Calculated properties

ScNbSe4 (#187), (0001) plane strained biaxially by +2.4% by DFT (LDA) => density of states within about 0.2 eV of the Fermi level 1.174 states/eV per atom
thiospinel cobalt(II,III) sulfide, (001) plane strained biaxially by +1% by DFT-PBEsol => density of states within about 0.4 eV of the Fermi level 0.622 states/eV per atom, energy relative to the unstrained cell 1.659 meV/atom, mean in-plane stress, positive in tension 2.081 GPa